Calculated properties

GdAl2Si2 [P-3m1], (10-11) surface, ending in Al over Si; r2SCAN; local magnetic moment of the topmost Gd atoms: 7.08 μ_B
TiW3 [Immm], (011) surface, ending in Ti over W and, on the other side, ending in W over W and W; r2SCAN; average surface energy of the two slab faces: 3.33 J/m²; directionally averaged mean tensile surface stress f: 3.0 N/m